Computed values

SbPS3 [Pmn2_1] by HSE06+D3(BJ) (remark: doubtful: it includes the strain energy of another functional's geometry) → Sb2S3–P2S3 mixing energy (Pnma endmembers as reference) 48.54 meV atom⁻¹